Simulation summary

EtCOOH adsorbed on bare Si(100), with buckled dimers (p(2×2)), 0.85 intact molecules per nm² / HSE06-D3//r2SCAN+rVV10 (remark: the same calculation in r2SCAN+rVV10 missed its lab check) / adsorption energy (negative if bound): -1.59 eV
SiMe3(NEt2) adsorbed on amorphous SiO2 with 4.1 Si-CH3 per nm², 0.69 intact molecules per nm² / r2SCAN+rVV10 (remark: not checked against measurements; one small patch, and a learned potential made the glass) / adsorption energy (negative if bound): -0.61 eV